Computed values

Within DFT-HSE06, the Co3Fe4Ni2Pt(010) surface in Amm2 (slab thickness = 7.2 Å) is found to have an E_vac − E_F of 4.30 eV. The (110) surface of TiV2Mo in Fm-3m (6.5 Å film) was studied in DFT (LDA), where its E_vac − E_F equals 4.36 eV. the Ba2IrO4(001) surface in I4/mmm (slab thickness = 6.6 Å) was studied in DFT-r2SCAN, where its E_vac − E_F equals 2.15 eV. Within HSEsol, the (101) surface of CoGe2 in I4/mcm (5.6 Å film) is found to have an E_vac − E_F of 4.75 eV. Within DFT-PBEsol, the AgMg6Pt2(10-11) surface in P-3m1 (slab thickness = 3.6 Å) is found to have an E_vac − E_F of 3.21 eV. Within SCAN+rVV10, the Al4Ir3Rh(100) surface in I4/mmm (slab thickness = 10.6 Å) is found to have an E_vac − E_F of 5.24 eV. Within DFT-r2SCAN, the Ag2Au5Pd2(001) surface in C2/m (slab thickness = 8.1 Å) is found to have an E_vac − E_F of 4.81 eV. Within TASK, the MgMnPtRh(110) surface in F-43m (slab thickness = 6.5 Å) is found to have an E_vac − E_F of 4.07 eV.